Compound	Case	Functional	Result
the reaction CH3CH(CH3)OH* → CH3C(CH3)OH* + H* on Ru(0001) precovered with 2.9 PF3 per nm²	1.02 nm² cell	rev-vdW-DF2	TS C···H distance (bond cleavage) 1.52 Å; magnitude of the imaginary vibrational wavenumber at the saddle point, slab kept rigid 841 1/cm; q$_{ads}$(TS), net Bader charge 0.03 e; ZPE difference between transition state and initial state -0.16 eV
dissociation of adsorbed (CH$_3$)$_3$CNH$_2$ into adsorbed CH$_3$C(CH$_2$)(CH$_3$)NH$_2$ and H on Pt(111)	-	rev-vdW-DF2	TS C···H distance (bond cleavage) 1.51 Å; magnitude of the imaginary vibrational wavenumber at the saddle point, slab kept rigid 921 1/cm; q$_{ads}$(TS), net Bader charge 0.37 e; ZPE difference between transition state and initial state -0.14 eV
the reaction CCCH2CHC(O)O* + O* → CCCH2CC(O)O* + OH* on Ir(100)	-	rev-vdW-DF2	TS C···H distance (bond cleavage) 1.49 Å; d$_{TS}$(H-O), forming bond 1.16 Å; magnitude of the imaginary vibrational wavenumber at the saddle point, slab kept rigid 1190 1/cm; q$_{ads}$(TS), net Bader charge -1.61 e; ZPE difference between transition state and initial state -0.17 eV
reaction chd* → cyclo[CH2CHCHCHCHCH]* + H* on Rh(111) precovered with 1.9 acac per nm²	1.57 nm² cell, acac: acetylacetonate, chd: 1,3-cyclohexadiene	rev-vdW-DF2	TS C···H distance (bond cleavage) 1.38 Å; magnitude of the imaginary vibrational wavenumber at the saddle point, slab kept rigid 439 1/cm; q$_{ads}$(TS), net Bader charge 0.08 e; ZPE difference between transition state and initial state -0.11 eV
the reaction Co(iPr-dad)2* → Co(CH3CH(CH3)NCHCNCH(CH3)CH3)(iPr-dad)* + H* on Si-terminated CoSi2(111) precovered with 6.1 H per nm²	1.49 nm² cell, iPr-dad: 1,4-diisopropyl-1,4-diazabutadiene	rev-vdW-DF2	TS C···H distance (bond cleavage) 1.48 Å; magnitude of the imaginary vibrational wavenumber at the saddle point, slab kept rigid 1082 1/cm; q$_{ads}$(TS), net Bader charge -0.39 e; ZPE difference between transition state and initial state -0.15 eV